Calculated properties

Task: estimate the r2SCAN+rVV10 result for the reaction Zn-O + HF → Zn-F + H-O of one molecule with one Zn-O bond in amorphous Zn2SiO4 (at one 2.05 Å bond picked as typical, with the attacked Zn bonded to 4 O, and the leaving O to 1 Si and 2 Zn at angles of 104° and 116° to the bond, with the molecule beside it, before it reacts) (remark: a learned potential made the glass).
Answer: distance of the departing oxygen atom from the attacked zinc atom 2.04 Å, Zn(attacked)–F(molecule) distance 3.30 Å, r(F_mol···H_transferred) 0.99 Å and separation between the departing oxygen and the hydrogen being transferred 3.41 Å

Q: What does r2SCAN+rVV10 give for the reaction Zn-O + CH3OH → Zn-OCH3 + H-O of one molecule with one Zn-O bond in a-InGaZnO4 (at one 1.99 Å bond picked as typical, with the attacked Zn bonded to 5 O, and the leaving O to 3 Zn and 1 Ga at angles of 101°, 105° and 132° to the bond, with the molecule beside it, before it reacts) (remark: a learned potential made the glass; other bonds change too)?
A: The distance of the departing oxygen atom from the attacked zinc atom is 2.26 Å, the Zn(attacked)–O(molecule) distance is 2.04 Å, the r(O_mol···H_transferred) is 1.07 Å and the separation between the departing oxygen and the hydrogen being transferred is 2.27 Å.